First-principles data

r2SCAN gives MgPt7As2 [I4/mmm] a reflectance (450 nm) of 59 %, a reflectance (550 nm) of 61 %, a reflectance (633 nm) of 61 % and a reflectance (650 nm) of 61 %.

r2SCAN predicts that Ba6Au5Sb [Immm] has a reflectance (450 nm) of 30 %, a reflectance (550 nm) of 43 %, a reflectance (633 nm) of 45 % and a reflectance (650 nm) of 47 %.

r2SCAN gives CaAl₂Si₂ [P6₃/mmc, No. 194] a reflectance (450 nm) of 50 %, a reflectance (550 nm) of 45 %, a reflectance (633 nm) of 42 % and a reflectance (650 nm) of 41 %.

r2SCAN predicts that BaAg6Se4 [I4/mmm] has a reflectance (450 nm) of 29 %, a reflectance (550 nm) of 31 %, a reflectance (633 nm) of 32 % and a reflectance (650 nm) of 32 %.

r2SCAN gives La3Mg2Ga [Cmmm] a reflectance (450 nm) of 57 %, a reflectance (550 nm) of 60 %, a reflectance (633 nm) of 60 % and a reflectance (650 nm) of 60 %.

r2SCAN predicts that YPt₄Al [Cmmm, No. 65] has a reflectance (450 nm) of 55 %, a reflectance (550 nm) of 58 %, a reflectance (633 nm) of 59 % and a reflectance (650 nm) of 59 %.

r2SCAN predicts that Ca₂Au₆In [P3̄m1, No. 164] has a reflectance (450 nm) of 66 %, a reflectance (550 nm) of 73 %, a reflectance (633 nm) of 74 % and a reflectance (650 nm) of 74 %.

r2SCAN gives Sc₂IrCu [P4/mmm, No. 123] a reflectance (450 nm) of 36 %, a reflectance (550 nm) of 43 %, a reflectance (633 nm) of 47 % and a reflectance (650 nm) of 48 %.